| Compound | Symmetry | System | Method | Remark | Result |
|---|---|---|---|---|---|
| (2×1)-reconstructed silicon (100) surface with one fluorine atom bonded to each dimer atom | - | one impact of a neutral 25 eV Ar atom, incident along the normal, aimed at a point 0.1 Å from the middle of the widest gap between the top atoms, on a line that passes 1.89 Å from Si 1.2 Å below the top and 0.15 Å from Si 2.5 Å below the top, slab at 0 K | r2SCAN molecular dynamics | the slab is thin for this impact; one trajectory, not a mean | greatest depth of the Ar (below the host's highest atom, negative above it) 3.62 Å |
| clean Ru(0001) surface | - | reaction HfCp(NMe2)3 → C11H22HfN3* + H* (by C-H scission; HfCp(NMe2)3 = (cyclopentadienyl)tris(dimethylamido)hafnium) at a full inhibitor layer of pivalic acid (bound by tBuCOOH → C5H9O2* + ½ H2; 3.8 per nm²), less one molecule per cell,, 1.57 nm² periodic slab, gas held at 10 Pa | transition-state theory on optB88-vdW//r2SCAN+rVV10 | not checked against measurements; an unconfirmed saddle; the inhibitors move aside, over an unknown barrier; with estimated vibrations | Arrhenius activation energy of the reaction from the adsorbed state (250 °C) 1.03 eV; log10 of the rate constant of the reaction from the adsorbed state in s⁻¹ (250 °C) -1.6; log10 of the reverse rate constant in s⁻¹ (250 °C) 4.8; log10 of the reaction probability per collision (250 °C) -12.6 |
| amorphous Si3N4 with 4.3 NH2 and 4.3 NH per nm² | - | reaction N-H* + AlMe3 → N-AlMe2* + CH4 (AlMe3 = trimethylaluminium), 1.16 nm² cell, gas at 10 Pa | transition-state theory on ωB97M-V//r2SCAN+rVV10 | r2SCAN+rVV10 missed its lab check on sticking probabilities; its edge-sharing tetrahedra may be unusually reactive; one patch of a glass that a learned potential made; the slab has a lower form | Arrhenius activation energy of the reaction from the adsorbed state (250 °C) 1.09 eV; log10 of the rate constant of the reaction from the adsorbed state in s⁻¹ (250 °C) 2.0; log10 of the reverse rate constant in s⁻¹ (250 °C) -0.1; log10 of the reaction probability per collision (250 °C) -2.1 |
| HCOOH adsorbed on bare Cu2O(111) | - | coverage 0.81 per nm², intact | rev-vdW-DF2//r2SCAN+rVV10 | partly dissociated, with a bond stretched by over 18% | adsorption energy (negative if bound) -1.39 eV |
| the reaction NH3* + O* → NH2* + OH* on Rh(111) | - | - | rev-vdW-DF2 | this method missed its lab check; a lower minimum lies just before the saddle | activation barrier from the separately adsorbed reactants 1.04 eV |
| the reaction Zn(C2H5)* + MoF6* → Zn(C2H5)F* + MoF5* on Mo(110) | - | - | optB88-vdW//rev-vdW-DF2 | this method puts whole depositions too far uphill; an adsorbed state has a lower form, perhaps behind a barrier | reaction energy (each species adsorbed separately) -1.33 eV |
| product complex for the gas-phase ligand-exchange reaction Rh(CH2CHCH2)3 + AlCl3 → Rh(CH2CHCH2)2Cl + Al(CH2CHCH2)Cl2 | - | spin multiplicity 1 | ωB97M-V//ωB97X-D3(BJ) | not checked against measurements | enthalpy at 298 K relative to the separated reactants -103.0 kJ/mol |
| the gas-phase insertion GeH4 + SiCl2 → GeH3SiHCl2 | - | - | ωB97X-D3(BJ) | - | Ge-H distance (broken bond, in the product) 3.27 Å; Ge-H Mayer bond order (broken bond, in the product) 0.00; Ge-Si distance (new bond in the product) 2.36 Å; Ge-Si Mayer bond order (new bond in the product) 0.96; Si-H distance (new bond in the product) 1.48 Å; Si-H Mayer bond order (new bond in the product) 0.94 |
| amorphous InGaZnO4 | - | O atom (bonded to 3 In; 2.85 Å from the defect) at an O vacancy holding two H (charge 0; as two H on metals; the missing O was bonded to 1 In, 1 Ga and 1 Zn; nearest metals Ga at 1.9 Å, Zn at 2.3 Å, In at 2.5 Å, Ga at 2.8 Å and Ga at 3.1 Å) | r2SCAN meta-GGA | such values missed their lab check; a learned potential made the glass; includes a lasting rearrangement of the glass | quadrupole coupling C_Q of ¹⁷O 3.96 MHz; field-gradient asymmetry η 0.36 |
| normal-density amorphous SiO2 generated by bond switching | - | one triplet O2 molecule, lowest-energy site in one cell, centered 3.15 Å from the nearest atom of the pristine glass, shortest O–O contact 3.14 Å | r2SCAN+rVV10 | not checked against measurements; the glass is a bond-switching model; the search can miss sites where the gas takes an electron or reacts | solution energy (from the free gas, negative if bound) -0.31 eV; zero-point correction to the solution energy 0.02 eV |
| cubic dysprosium oxide | - | O-site As, optimal growth conditions for doping, As at 0 eV and O at -3.94 eV on a chemical-potential scale where the pure elements are 0 | r2SCAN with HSE06 band edges | an unsure finite-size correction; the guest's 4f shell is frozen; not checked against measurements | formation energy with Fermi level at valence band top (charge +5) -7.14 eV; formation energy with Fermi level at valence band top (charge +4) -4.94 eV; formation energy with Fermi level at valence band top (charge +3) -3.49 eV |
| amorphous In-Ga-Zn-O (In:Ga:Zn = 3:1:1) | - | O atom (neighbours In at 2.05 Å (which has 5 O), In at 2.11 Å (4 O), In at 2.13 Å (5 O); 3.69 Å from the defect) at an O vacancy holding one H (charge 0; as H on metal; the missing O was bonded to 3 In; nearest metals In at 1.9 Å, In at 2.1 Å, In at 2.5 Å, Zn at 2.6 Å and In at 3.6 Å) | HSE06 on r2SCAN geometries | a learned potential made the glass; this form is never the stable one in HSE06 | net s spin on the atom (in its PAW sphere) 0.003 electrons; net p spin on the atom (in its PAW sphere) 0.045 electrons |
| Ta in place of Hf at the 180° domain wall on (010) in polar orthorhombic (Pca21) HfO2 | - | with the tetragonal pattern kept and the polar layers in register, charge +1, defect at (0, 0, 0) of the non-polar parent's cell, one defect per 53 Å² of wall, wall moving with oxygen staying in its cation tetrahedron | LDA on r2SCAN+rVV10 geometries | not checked against measurements | barrier for the same area of wall without the defect 0.191 eV |
| non-crystalline HfO2 carrying 6.7 OH per nm² of surface | - | adsorbed product of the step O-H* + AlEt3 → O-AlEt2* + C2H6, coverage 0.84 × 10¹⁴ cm⁻² | r2SCAN on r2SCAN+rVV10 geometries | one small patch, and a learned potential made the glass; the product may have lower forms | shift of the vacuum level by the adsorbate (relative to the adsorbate-free surface) 0.61 eV |
| gaseous C2F3Cl | - | name: chlorotrifluoroethylene | PBE0-D3(BJ)//ωB97X-D3(BJ) | - | vertical ionization energy 9.91 eV; adiabatic ionization energy 9.42 eV |
| OH-terminated wz-CoO(0001), 5.7 bridge-bonded OH per nm², a model for cobalt's native oxide | - | HfCl4 adsorbed on a full inhibitor layer of butanethiol (bound by BuSH + OH* → C4H9S* + H2O; 5.7 per nm²), A = 1.40 nm² per cell | optB88-vdW//r2SCAN+rVV10 | not checked against measurements; this method nearly closes the oxide's gap | molecular adsorption energy (negative if bound) -0.43 eV |
| 3C-silicon carbide | - | C-site H, neutral, off-center H, 1 unpaired electron, defect concentration 1×10²⁰ cm⁻³ | HSE06 (partly with r2SCAN force constants) + T-matrix and Boltzmann transport | the same calculation in r2SCAN missed its lab check; leaves out scattering by the defect's spin or reorientation; from a small supercell, whose images affect the defect strongly | mean phonon-defect scattering rate (2 THz) 1.2 ns⁻¹; mean phonon-defect scattering rate (3 THz) 13 ns⁻¹; mean phonon-defect scattering rate (4 THz) 210 ns⁻¹; mean phonon-defect scattering rate (6 THz) 150 ns⁻¹; mean phonon-defect scattering rate (8 THz) 170 ns⁻¹; mean phonon-defect scattering rate (12 THz) 120 ns⁻¹ |
| the reaction Ni(CH3N(CH2)CH2CH2N(CH3)CH3)* → Ni* + CH3N(CH2)CH2CH2N(CH3)CH3* on Ni/Si-terminated NiSi(111) | - | - | r2SCAN+rVV10//rev-vdW-DF2 | the same calculation in rev-vdW-DF2 missed its lab check; the surface itself rearranges | activation barrier from the adsorbed reactant 0.85 eV |
| pristine surface of amorphous Al2O3 | - | F atom (bonded to Al of the surface; accepting an H bond from O) of reacted HF (split into F (on Al) and H (on O)), coverage 0.90 × 10¹⁴ cm⁻² | HSE06 ΔSCF on r2SCAN+rVV10 geometries | its lab check passed, but had no case like this; one small patch, and a learned potential made the glass; other products may be lower | core-level F 1s binding energy (from the vacuum level of the adsorbate-free surface, calibrated to one measured line) 691.19 eV |
| the aqueous cleavage of the Si-C bond of Si(OH)3-C(SiH3)3 (a cluster model of SiC or SiCO) by HF2⁻ | - | 3 further explicit waters, etchant at 1 mol/L, associative path | ωB97M-V/SMD//B3LYP-D4 | this method missed its lab check | gas-phase electronic part of the Gibbs energy barrier at 25 °C -103.9 kJ/mol; continuum solvation part of the Gibbs energy barrier at 25 °C 123.1 kJ/mol; zero-point part of the Gibbs energy barrier at 25 °C 10.0 kJ/mol; thermal enthalpy part of the Gibbs energy barrier at 25 °C -0.4 kJ/mol; entropic (-TΔS) part of the Gibbs energy barrier at 25 °C 54.6 kJ/mol |
| bilayer of MoSSe (S-Mo-Se from the bottom) in AbA CaC stacking | - | site order: bottom to top, uppercase = anion | HSE06-D3(BJ) on r2SCAN+rVV10 geometries | not checked against measurements | electrostatic potential step (vacuum above minus below) 1542.5 mV |
| ScRh3C | Pm-3m | r2SCAN structure | r2SCAN + SOC + Boltzmann transport with a constant mean free path | not checked against measurements; its Fermi surface is small, so slight doping could change this greatly | transverse orbital magnetoresistance Δρ/ρ (averaged over three axes, with field times mean free path at 100 T nm) 2.3 %; transverse orbital magnetoresistance Δρ/ρ (averaged over three axes, with field times mean free path at 1000 T nm) 110 %; longitudinal orbital magnetoresistance Δρ/ρ (averaged over three axes, with field times mean free path at 100 T nm) 0.23 %; longitudinal orbital magnetoresistance Δρ/ρ (averaged over three axes, with field times mean free path at 1000 T nm) 2.6 % |
| non-crystalline Ga-Zn oxide of metal composition Ga:Zn = 2:1 | - | O atom (bonded to 2 Ga and 1 Zn at 1.83 to 1.99 Å) (the lower in coupling of 2 such), undefected host, quenched structure no. 1 | HSE06 on r2SCAN geometries | such values missed their lab check; a learned potential made the glass; the sign means little, as η is near 1 | quadrupole coupling C_Q of ¹⁷O -5.02 MHz |
| gaseous SiMe3F | - | name: fluorotrimethylsilane | ωB97X-D3(BJ) | - | zero-point energy 3.102 eV |
| SiMe3(NMe2) adsorbed on bare C54-TiSi2(001) | - | associative (non-dissociative) adsorption at 0.64 nm⁻² | rev-vdW-DF2 | the thin slab distorts; the surface is metastable, as it has a lower form; a bond of the surface opens | shortest bond from adsorbate N to surface Ti 2.42 Å |
| P on Ta's site in amorphous TaN | - | mean over sites | PBEsol on r2SCAN geometries | not checked against measurements; a learned potential made the glass; some hops don't start from their lowest state; some hops differ from the host atom's; sites were chosen for an easy hop of the host's atom | binding energy to a neighbouring Ta vacancy (positive if they attract) 0.19 eV; activation energy of the vacancy hop relative to Ta's own (barrier difference less binding) -1.33 eV |
| amorphous In-Ga-Zn-O (In:Ga:Zn = 5:1:6) | - | O atom (bonded to 1 Ga and 3 Zn; 3.48 Å from the defect) at interstitial H (charge +1; as a hydroxyl; nearest metals Zn at 2.3 Å, Zn at 2.5 Å, In at 2.5 Å, In at 2.7 Å and In at 2.9 Å) | r2SCAN meta-GGA | such values missed their lab check; a learned potential made the glass | quadrupole coupling C_Q of ¹⁷O -3.29 MHz; field-gradient asymmetry η 0.57 |
| Ti(CH3)Br3 adsorbed on Al-terminated Al3Ti(110) | - | - | optB88-vdW//rev-vdW-DF2 | the same calculation in rev-vdW-DF2 missed its lab check | formation energy (against Ti(s), HBr(g), CH4(g) and H2(g)) -5.46 eV |
| SiHN(C(CH3)(NCH3))(CH3)_ad → SiN(C(CH3)(NCH3))(CH3)_ad + H_ad at the silicon-terminated (011) surface of MnP-structured RhSi (b < a < c) | - | - | r2SCAN+rVV10//rev-vdW-DF2 | not checked against measurements | reaction energy (each species adsorbed separately) 0.04 eV |
| B at the Σ3 (112)[1-10] symmetric tilt grain boundary in bcc W | - | one solute atom per 0.74 nm² | RPBE | only its sign in r2SCAN was checked against measurements | Rice-Wang change in the work of separation per solute atom (negative if embrittling) (solute left where the cleavage finds it) -0.60 eV |
| pair of neutral He and In atoms in vacuum | - | lowest electronic state found, classical scattering, repulsive part of the potential, He projectile on a stationary In target, lab-frame energy | scalar-relativistic r2SCAN | not checked against measurements | nuclear stopping cross section (at 103 eV) 11.7 eV Å²; nuclear stopping cross section (at 310 eV) 17.2 eV Å²; nuclear stopping cross section (at 1035 eV) 23.7 eV Å²; nuclear stopping cross section (at 3105 eV) 26.2 eV Å² |
| Mo(OH)Cl2(ad) → Mo(OH)Cl(ad) + Cl(ad) on β-Mo2N(001) (Mo/N-terminated) | - | - | RPBE//rev-vdW-DF2 | this method puts whole depositions too far uphill | reaction energy (each species adsorbed separately) -0.18 eV |